{"formula": "Cu₂NiPbO₄", "sg": "P2/m, #10", "case": "on the lattice of Cu2NiSnO4", "xc": "PBEsol+SOC", "net moment [μB per atom]": 0.25}
{"formula": "Pt₇Ni₂", "sg": "P3̄1m, #162", "case": "at 7.5 GPa", "xc": "DFT-HSE06", "net moment [μB per atom]": 0.49}
{"formula": "Ca2RuPtO6", "sg": "C2/m", "xc": "DFT-PBEsol", "net moment [μB per atom]": 0.15}
{"formula": "PrAuSi", "sg": "P6₃mc, #186", "xc": "PBEsol+SOC", "net moment [μB per atom]": 0.68}
{"formula": "CoAu₂CuSn₂", "sg": "Immm, #71", "case": "-1.5% uniaxial strain along [100]", "xc": "PBEsol+SOC", "remark": "not the ground state", "net moment [μB per atom]": 0.13}
{"formula": "FePd₄Au", "sg": "Pmmm, #47", "xc": "DFT-PBEsol", "net moment [μB per atom]": 0.69}
{"formula": "MgNdPtGe₂", "sg": "I4̄m2, #119", "xc": "DFT-HSE06", "net moment [μB per atom]": 0.61}
{"formula": "Ni₂VPO₇", "sg": "Cm, #8", "xc": "PBEsol+SOC", "net moment [μB per atom]": 0.36}
{"formula": "VTl2F4", "sg": "I4/mmm", "case": "+1.6% biaxial strain in the (001) plane", "xc": "DFT-r2SCAN", "net moment [μB per atom]": 0.43}
{"formula": "MnFe₇N₂", "sg": "I4/mmm, #139", "xc": "DFT-PBEsol", "remark": "not the ground state", "net moment [μB per atom]": 1.56}
{"formula": "HfCo₂In", "sg": "Immm, #71", "xc": "DFT (LDA)", "net moment [μB per atom]": 0.23}
{"formula": "TiV₃", "sg": "P4/mmm, #123", "case": "on the lattice of TiNb3", "xc": "DFT-r2SCAN", "remark": "doubtful", "net moment [μB per atom]": 1.17}